DFT results

Within DFT-r2SCAN, the tungsten aluminum silicide W6AlSi (Pm-3, No. 200) is found to have an unscreened plasma frequency of 5.33 eV, an rms band velocity at the Fermi level of 6.03 ×10⁵ m/s and a ρ·λ of 11.0 ×10⁻¹⁶ Ω m².
Al(SO4)F (C2/c, No. 15) was studied in DFT-r2SCAN, where its per-atom electron population of the occupied F(2p) states equals 5.7 and its normalized first moment of the occupied F 2p projected density of states about the VBM equals -3.99 eV.
Within DFT-HSE06, CaHfCl6 (P-31c) is found to have a computed bandgap energy of 5.54 eV.
the yttrium vanadium manganese germanide YVMnGe2 (I-4m2, No. 119) was studied in DFT-r2SCAN, where its perceptual lightness L* equals 75, its CIELAB a* (+ red, − green) equals -3, its b* coordinate in CIELAB colour space equals 5 and its metric chroma C*ab equals 5.
Y3Ni5Al19 intermetallic (Cmcm, No. 63) was studied in DFT-r2SCAN, where its per-atom electron population of the occupied Y(4d) states equals 2.5, its DOS-weighted average of E − EF over occupied Y 4d states equals -2.51 eV, its per-atom electron population of the occupied Ni(3d) states equals 8.9, its DOS-weighted average of E − EF over occupied Ni 3d states equals -2.83 eV, its per-atom electron population of the occupied Al(3p) states equals 2.2 and its DOS-weighted average of E − EF over occupied Al 3p states equals -3.93 eV.
Within DFT-r2SCAN, Cs2MoC2O4S5 (Pna21, No. 33) is found to have a distance between the nearest carbon and oxygen atoms of 1.23 Å, a distance between the nearest molybdenum and oxygen atoms of 1.69 Å, a distance between the nearest carbon and sulfur atoms of 1.72 Å, a first-neighbor distance r(S–S) of 2.06 Å and a distance between the nearest cesium and oxygen atoms of 3.08 Å.
the bismuth platinum chromium oxide BiPtCr2O8 (Cmmm, No. 65) was studied in r²SCAN+U, where its magnetic moment per atom equals 0.42 μB/atom.
Within r²SCAN+U, the lanthanum nickel palladium oxide La2NiPdO6 (P21/c, No. 14) is found to have a largest sphere-integrated spin magnetisation of 1.62 μB and a total energy of the lowest non-AM ordering minus that of the lowest AM ordering of -18 meV per magnetic atom.
Within DFT-r2SCAN, the nickel gallium silicide Ni5Ga3Si2 (Cmcm, No. 63) is found to have an imaginary part of the interband dielectric function at 0.5 eV of 48, an imaginary part of the interband dielectric function at 0.75 eV of 36, an imaginary part of the interband dielectric function at 1 eV of 31, an imaginary part of the interband dielectric function at 1.25 eV of 23, an imaginary part of the interband dielectric function at 1.5 eV of 16 and an imaginary part of the interband dielectric function at 2 eV of 12.
Within r²SCAN+rVV10, PaTeI2 (Cm) is found to have a magnitude of the Pa spin magnetic moment with spin-orbit coupling of 0.84 μB and a total spin magnetization with SOC of 0.96 μB per formula unit.
AgNiF6 (P21/c) was studied in r²SCAN+U shifted to the HSE06 gap, where its computed optical absorption onset relative to Eg equals 0.31 eV, its threshold energy for direct absorption of 10 per micrometer equals 2.18 eV, its direct optical absorption coefficient α at λ = 589 nm equals 0.81 per μm and its ideal solar cell efficiency for a 0.5 μm thick absorber with direct absorption only equals 18.2 %.
Within r²SCAN+rVV10, the lithium copper gallium telluride LiCuGa2Te4 (I-4, No. 82) is found to have a single-crystal elastic constant C11 of 61.1 GPa, a single-crystal elastic constant C12 of 33.4 GPa, a single-crystal elastic constant C13 of 35.3 GPa, a single-crystal elastic constant C33 of 62.6 GPa, a single-crystal elastic constant C44 of 27.0 GPa and a single-crystal elastic constant C66 of 27.6 GPa.
Within DFT-r2SCAN, ordered YZn2Ga0.5Al1.5 (P-4m2, No. 115) is found to have a per-atom electron population of the occupied Ga(4p) states of 2.8, a DOS-weighted average of E − EF over occupied Ga 4p states of -3.47 eV, a per-atom electron population of the occupied Al(3p) states of 2.9 and a DOS-weighted average of E − EF over occupied Al 3p states of -3.04 eV.
Within r²SCAN+rVV10, the rubidium calcium erbium bromide RbCaErBr6 (P-31c, No. 163) is found to have a hole effective mass mh* in the (001) plane of 11 m0 and an effective hole mass along the crystallographic c axis of 2.2 m0.
Within DFT-r2SCAN, HfTi5Ru6 (Immm) is found to have a mean imaginary part of the interband dielectric function from 800 to 2500 nm of 18.
Au2InBi intermetallic (Pm, No. 6) was studied in DFT-r2SCAN, where its distance between the nearest gold and bismuth atoms equals 2.87 Å and its distance between the nearest gold and indium atoms equals 2.90 Å.
Within DFT-r2SCAN, Ta2Pd (Fmmm) is found to have a volume-normalised absorption cross-section of a small spherical particle in water over 400–700 nm of 13 μm²/μm³ and a volume-normalised absorption cross-section of a small spherical particle in water over 700–1350 nm of 4.0 μm²/μm³.
Within DFT-r2SCAN, NbNi5 intermetallic (F-43m, No. 216) is found to have an ε′(633 nm) of -7.5 and an imaginary permittivity ε″ at 633 nm of 24.
Within DFT-r2SCAN, Ca5Ga (P4/mmm) is found to have an imaginary part of the interband dielectric function at 3 eV of 3.0 and an imaginary part of the interband dielectric function at 5 eV of 2.9.
Within DFT-r2SCAN, ScMg3Ag2 (P63/mmc) is found to have an unscreened plasma frequency of 4.28 eV, an rms band velocity at the Fermi level of 4.59 ×10⁵ m/s, a ρ·λ of 13.3 ×10⁻¹⁶ Ω m², a lowest plasma frequency ωp of 4.05 eV, a maximum Drude plasma frequency of 4.40 eV and a figure of merit ρλ along the optimal transport axis of 12.4 ×10⁻¹⁶ Ω m².
the magnesium aluminum tin oxide MgAl2SnO6 (R3, No. 146) was studied in DFT-r2SCAN, where its single-crystal elastic constant C15 equals -1.3 GPa.
Ca4GeI4 (C2/m, No. 12) was studied in r²SCAN+rVV10, where its me*[010] equals 0.38 m0, its effective electron mass at 5° to the [10−1] direction equals 0.49 m0 and its electron effective mass along a direction 20° from the reciprocal axis c* equals 0.68 m0.
Within DFT-r2SCAN, Sc2Ru3Si5 (Ibam) is found to have a volume-normalised absorption cross-section of a small spherical particle in water over 400–700 nm of 9.9 μm²/μm³ and a volume-normalised absorption cross-section of a small spherical particle in water over 700–1350 nm of 4.5 μm²/μm³.
Within DFT-r2SCAN, YBiSiO5 (Pbca) is found to have a per-atom electron population of the occupied Y(4d) states of 1.1, a normalized first moment of the occupied Y 4d projected density of states about the VBM of -2.75 eV, a per-atom electron population of the occupied Bi(6s) states of 1.7, a normalized first moment of the occupied Bi 6s projected density of states about the VBM of -7.65 eV, a per-atom electron population of the occupied Bi(6p) states of 1.3 and a normalized first moment of the occupied Bi 6p projected density of states about the VBM of -3.21 eV.
MoMn2Pd9 intermetallic (P4/mmm, No. 123) was studied in DFT-r2SCAN, where its largest sphere-integrated spin magnetisation equals 4.22 μB.
Within r²SCAN+rVV10, KHPo (Pm, No. 6) is found to have a computed bandgap energy of 0.00 eV.
Within DFT-r2SCAN, YSeF (Cmcm, No. 63) is found to have an average partial charge on yttrium by Bader partitioning of 2.16 e, an average partial charge on selenium by Bader partitioning of -1.32 e and an average partial charge on fluorine by Bader partitioning of -0.83 e.
Ca2La intermetallic (Cmcm, No. 63) was studied in DFT-r2SCAN, where its fractional change in magnetic moment per fractional change in volume equals 0.51 and its incompressibility K equals 19.8 GPa.
C6H11BrO2 (P21/c, No. 14) was studied in r²SCAN+rVV10, where its electron effective mass mn* (density of states) equals 7.2 m0, its CB effective density of states at 300 K equals 4.8e+20 cm⁻³, its energy difference between the first and second conduction bands equals 0.00 eV, its effective mass (holes) equals 7.9 m0, its hole density-of-states effective mass equals 12 m0 and its effective density of states in the valence band at 300 K equals 1e+21 cm⁻³.
Tl2AsF5 (Cmcm) was studied in DFT-HSE06, where its computed bandgap energy equals 4.71 eV.
Mn3Fe (Cmmm) was studied in DFT-r2SCAN, where its mean atoms-in-molecules (AIM) basin volume for Mn equals 13.3 Å^3 and its mean atoms-in-molecules (AIM) basin volume for Fe equals 14.2 Å^3.
Within r²SCAN+rVV10, Tl2HfI4Br2 (C2/m, No. 12) is found to have an average electron effective mass of 1.10 m0.